First-principles data

We ran DFT (r2SCAN) on C15 YCo₂(100) surface and found that its work function Φ is 3.09 eV.